{"formula": "SnWSSe3", "sg": "Pm", "xc": "optB88-vdW", "electronic density of states near the Fermi level (within about 0.2 eV) [states/eV per atom]": 0.262}
{"formula": "CaY2TiP4 (calcium yttrium titanium phosphide)", "sg": "P2/m", "xc": "r2SCAN", "electronic density of states near the Fermi level (within about 0.2 eV) [states/eV per atom]": 0.148}
{"formula": "ZrNb3Fe intermetallic", "sg": "R3m", "xc": "LDA", "electronic density of states near the Fermi level (within about 0.2 eV) [states/eV per atom]": 0.984}
{"formula": "Ta4Pd", "sg": "Fmmm", "xc": "r2SCAN", "electronic density of states near the Fermi level (within about 0.2 eV) [states/eV per atom]": 0.995}